DFT results

compound  space group  system  functional  remark  density of states within about 0.4 eV of the Fermi level [states/eV per atom]
Ta2Hf2C3  C2/m  -  AM05  -  0.286
YRhAu2  No. 123  neutral B interstitial, periodic cell with 32 atoms  r2SCAN+SOC  doubtful  0.331